Computed values

Si-doped InN (P63mc, 2.78% of In sites substituted, 8.9×10²⁰ cm⁻³), neutral dopants arranged periodically, fixed undoped r2SCAN cell, without spin-orbit interaction
functional: TASK on r2SCAN geometries
remark: not checked against measurements
height of the Fermi level above the conduction band bottom for rigid-band doping of the pure crystal to the same free-electron density: 1.530 eV
Fermi-level DOS of the undoped crystal in the rigid-band approximation (RBA) at the same electron density n: 1.5e+21 per eV per cm³

unsaturated bond on a Ga atom bonded to three As atoms, close to the interface of HfO2 on GaAs(110), 1.0 Å into the GaAs from interface 2, the lower (110) face of GaAs against HfO2, total charge 0, reaction: Ga• + HCl → Ga-Cl + H
functional: r²SCAN
remark: one path at one site in one model; the released atom ends up bonded, not free; not checked against measurements
energy of the reaction-path starting point relative to the neutral dangling bond and HCl at infinite separation: 1.03 eV
ETS relative to neutral DB + HCl(g): 1.21 eV
energy of the final state with respect to the neutral dangling bond plus free HCl: -0.04 eV

ordered Hf0.5Zr0.5O2 (space group Pc), Sc substitutional on Hf complexed with a Sc substitutional on Hf (ScHf–ScHf), polar orthorhombic phase, Hf and Zr in alternate (001) planes, charge -1, spin 1/2, about C1 symmetry, nucleus: Zr with 7 O at 2.04 to 2.25 Å, 2.25 Å from the atom with the most spin
functional: PBEsol on HSE06 geometries
remark: this charge is never the stable one; the isotropic part lacks core polarization
⁹¹Zr anisotropic hyperfine coupling constant b (A∥ = a + 2b): 0.35 MHz

4H-SiC(000-1) with one H per top C atom, after an uptake of 2.0 O nm⁻², 0.98 nm² supercell
functional: r2SCAN+rVV10
remark: a rebuilt layer, which a real surface needn't reach; on the hexagonally stacked one of this polytype's two terraces
mean Bader net atomic charge of added oxygen atoms bonded to 1 carbon and 1 silicon: -1.32 e
mean O–Si interatomic distance for added O bonded to 1 C and 1 Si: 1.783 Å
mean d(O–C) for added O coordinated to 1 C and 1 Si: 1.414 Å

a-In–Ga–Zn–O with cation ratio In:Ga:Zn = 1:1:2, O atom (neighbours Zn at 1.96 Å (which has 5 O), Zn at 1.99 Å (3 O), Zn at 2.00 Å (3 O), Zn at 2.00 Å (4 O); 2.54 Å from the defect) at an O vacancy holding one H (charge -1; as H on metal; the missing O was bonded to 2 Ga and 1 Zn; nearest metals Ga at 1.5 Å, Ga at 1.7 Å, Zn at 2.1 Å, Zn at 3.2 Å and Zn at 3.4 Å)
functional: r²SCAN
remark: such values missed their lab check; a learned potential made the glass; metals trap two of the electrons, and in HSE06 such forms are almost never as stable as charge +1
¹⁷O quadrupole coupling constant (C_Q): -1.13 MHz
EFG asymmetry parameter η: 0.46

amorphous In-Zn-O with In:Zn = 1:3, Zn atom (bonded to 4 O; 2.48 Å from the defect) at interstitial H (charge +1; as a hydroxyl; nearest metals Zn at 2.4 Å, In at 2.5 Å, Zn at 2.5 Å, In at 2.6 Å and Zn at 3.0 Å)
functional: LAK on r2SCAN geometries
remark: such values missed their lab check; a learned potential made the glass
⁶⁷Zn quadrupole coupling C_Q (eQV_zz/h): 18.4 MHz

oxygen vacancy occupied by two hydrogen atoms in low-density amorphous InGaZnO4 (4.75 g/cm³), mean value over the sites
functional: HSE06 + transition-state theory with r2SCAN prefactors
remark: a learned potential made the glass; not checked against measurements; a larger cell would probably lower r2SCAN's barrier at some sites
log10 rate constant (s⁻¹) for the lowest-barrier formation of H2 from two metal-bound H, q = 0, T = 100 °C: -5.3
log10 rate constant (s⁻¹) for the lowest-barrier formation of H2 from two metal-bound H, q = 0, T = 250 °C: 0.0
log10 rate constant (s⁻¹) for the lowest-barrier formation of H2 from two metal-bound H, q = 0, T = 400 °C: 3.0

a-In–Ga–Zn–O with cation ratio In:Ga:Zn = 1:1:4, O atom (neighbours Zn at 1.98 Å (which has 5 O), Zn at 2.02 Å (4 O), Zn at 2.06 Å (4 O), In at 2.08 Å (3 O); 4.28 Å from the defect) at an O vacancy holding one H (charge 0; as H on metal; the missing O was bonded to 1 In and 2 Zn; nearest metals Zn at 1.6 Å, In at 2.1 Å, In at 2.5 Å, Ga at 3.0 Å and Zn at 3.0 Å)
functional: r²SCAN
remark: not checked against measurements; a learned potential made the glass; this form is never the stable one in HSE06
oxygen-17 isotropic hyperfine coupling (HFC): -43.4 MHz
¹⁷O hyperfine coupling Axx (smallest-magnitude principal value): -30.3 MHz
principal ¹⁷O hyperfine coupling constant of intermediate magnitude: -30.7 MHz
largest-magnitude principal value of the ¹⁷O hyperfine tensor: -69.2 MHz

reaction chd* → cyclo[CH2CHCHCHCHCH]* + H* on Mo(110) precovered with 2.3 acac per nm², 1.75 nm² cell, acac: acetylacetonate, chd: 1,3-cyclohexadiene
functional: harmonic transition-state theory on optB88-vdW//rev-vdW-DF2
remark: the same calculation in rev-vdW-DF2 missed its lab check on clean surfaces' barriers; the layer has a lower arrangement that the search missed; any barrier to entering the layer is left out; may be too fast, as any rise to the separated fragments isn't counted
log10 of the unblocked reaction probability per gas-surface encounter at 300 °C (no blocking by the layer): 0.0

clean NiSi(010) surface (indexed in Pnma with b as the shortest axis), surface Ni atom (bonded to 4 Si, and to I and Hf of the adsorbate; 0.2 Å above the adsorbate-free surface's top heavy atom) beside reacted HfI4 (split into HfI2 (on Ni and Si), I (on Ni) and I (on Si)), surface coverage 0.89 nm⁻²
functional: r2SCAN ΔSCF on r2SCAN+rVV10 geometries
remark: its lab check passed, but had no case like this; the thin slab distorts; the surface is metastable, as it has a lower form; other products may be lower
binding energy offset of the nickel 2p3/2 photoemission peak from the substrate's own peak: -0.72 eV
initial-state contribution to the substrate-referenced nickel 2p3/2 binding-energy shift: -0.69 eV
final-state (screening) contribution to the Ni 2p3/2 binding energy shift from the substrate line: -0.03 eV

aqueous conversion of [In(C3H4N2)3(H2O)3]³⁺ (octahedral, singlet, ligand bound by 3 ring N, protonated at ring N ×3) to [In(C3H4N2)3(H2O)4]³⁺ (pentagonal bipyramidal, singlet, ligand bound by 3 ring N, protonated at ring N ×3), balanced by liquid water; ligand, in any protonation state: imidazole
functional: LC-ωPBE-D3(BJ)/SMD//B3LYP-D4 with no outer waters
remark: not checked against measurements
standard-state Gibbs free energy change (25 °C): 26.7 kJ/mol

a 2-atom Al cluster on bare C54-TiSi2(001), lowest form found, unreacted with the surface
functional: r2SCAN+rVV10
remark: this method missed its lab check; the thin slab distorts; the surface is metastable, as it has a lower form
formation energy per metal atom (reference: bulk metal): 0.05 eV
per-atom atomisation energy of the adsorbed cluster into gas-phase atoms, leaving the clean slab: 3.69 eV

wurtzite beryllium oxide, Re substitutional on Be (ReBe)
functional: HSE06
remark: a charge may not be stable; a further charge may be stable; the carriers may be the host's own
max. stable charge state q: 4 e

Co (space group P63/mmc), cleavage through a sheet of Bi on Co sites in the (0001) plane, 4.78 Bi per nm² or 1 per 4 primitive cells of the plane, neutral cell, cut between atomic planes 1.98 Å apart, with Bi in the crystal before cleaving
functional: PBEsol
Bi Bader charge: 0.32 e
closest Bi-Co contact: 2.457 Å
local magnetic moment on Bi: 0.06 μ_B
sheet-normal dilatation: 0.32 Å

zircon (ZrSiO4), N substitutional on O complexed with a La substitutional on Zr (NO–LaZr), spin-1/2 center with charge +1 and roughly C1 symmetry
functional: PBEsol on HSE06 geometries
remark: a lower, rearranged state exists
total lanthanum spin population: 0.02 electrons
total nitrogen spin population: 0.57 electrons
total oxygen spin population: 0.38 electrons
total silicon spin population: 0.01 electrons
total zirconium spin population: 0.01 electrons

cubic yttrium oxide (space group Ia-3), vacancy on the Y sublattice complexed with a N substitutional on O (VY–NO), charge -3, spin 1/2, on the Y site with 6 O at a mean 2.28 Å, about C1 symmetry, nucleus: Y with 1 N at 2.22 Å and 5 O at 2.27 to 2.36 Å, 2.22 Å from the atom with the most spin
functional: DD-PBE0 on HSE06 geometries
remark: the isotropic part lacks core polarization
⁸⁹Y isotropic hyperfine coupling constant: 6.50 MHz
A_dip(⁸⁹Y) (A∥ = A_iso + 2A_dip): -1.32 MHz

C–N bond cleavage in chemisorbed CN, leaving C and N adatoms on Pt(111)
functional: rev-vdW-DF2
remark: the saddle has no imaginary mode on a rigid slab; a much lower path may exist
C-N bond length in the transition state (breaking bond): 1.68 Å
net adsorbate charge at the transition state from Bader analysis: -0.79 e
zero-point vibrational energy correction to the forward reaction barrier: -0.03 eV

Si–N bond-breaking step in wet etching of silicon nitride by aqueous F⁻ (Si(OH)-NH at one corner of a Si4(NH)6 cage cluster, H at the others), microsolvated by 3 extra waters, 1 mol/L etchant, associative route
functional: ωB97M-V/SMD//B3LYP-D4
remark: this method missed its lab check; ωB97M-V's Si-N barriers are far below those from measured etch rates
contribution of the gas-phase electronic energy to Δ‡G at T = 25 °C: -88.3 kJ/mol
continuum solvation component of the Gibbs free energy barrier at 25 °C: 66.7 kJ/mol
zero-point energy contribution to the Gibbs free energy of activation at 25 °C: 10.3 kJ/mol

a-In–Ga–Zn–O with cation ratio In:Ga:Zn = 1:3:2, O atom (bonded to 1 Ga and 2 Zn at 1.85 to 1.91 Å), non-defective cell, melt-quench realization 6
functional: r2SCAN with semicore states
remark: such values missed their lab check; a learned potential made the glass
¹⁷O quadrupole coupling constant (C_Q): -3.47 MHz

wurtzite AlN (space group P63mc), Sc on Al's site next to interstitial H, charge 0, spin 1/2, about Cs symmetry, nucleus: Sc with 1 H at 2.03 Å and 4 N at 2.05 to 2.11 Å, part of the defect, 2.03 Å from the atom with the most spin
functional: r2SCAN on HSE06 geometries
remark: this charge is never the stable one
Voronoi spin population of the atom: 0.023 electrons

OH-terminated α-quartz SiO2(0001) (geminal silanols, 9.7 OH/nm²), etch step (*O)SiF3 + HF(g) + MeOH(g) → *OH + CH3OH(g) + SiF4(g) (HF breaking the last Si-O back bond, with MeOH as the proton's relay; once the site has reacted with 1 HF), cell area 1.44 nm²
functional: rev-vdW-DF2//r2SCAN+rVV10
remark: r2SCAN+rVV10 missed its lab check on barriers
activation energy Ea with respect to the adsorbed reactant state: 1.21 eV
transition-state energy relative to the separated reactants: -0.13 eV
Ea,rev (from adsorbed products): 0.71 eV
ΔE_overall (maximum of later-state minus earlier-state energy, incl. desorption): 1.21 eV

zinc oxide (space group P63mc), Cd_Zn at a c-type screw threading dislocation, screw dislocation, b = [0001], line parallel to b, lowest-energy core configuration found, 1 defect per 10.4 Å of dislocation length
functional: r²SCAN
remark: this method missed its lab check in Si
defect–dislocation binding energy for q = 0, positive for attraction: 1.14 eV

RuAl (space group Pm-3m), Cu-N pair (Cu on Ru's site and interstitial N), CsCl type structure, 108-site supercell, 2.18 Å apart, sharing 2 host neighbours, N beside 2 Al and 3 Ru
functional: r²SCAN
closest N-Al contact: 1.82 Å

rhodium silicide (space group Pnma), K diffusing by the vacancy mechanism, at a Si lattice site with a paired Si vacancy, cell axes ordered b < a < c
functional: r²SCAN
remark: not checked against measurements; activation energies built on it missed their lab check
migration energy along [010]: 2.22 eV
upper-bound activation energy for migration in three dimensions: 2.90 eV
energy of the highest solute–vacancy exchange transition state above the lowest-energy solute–vacancy pair: 2.22 eV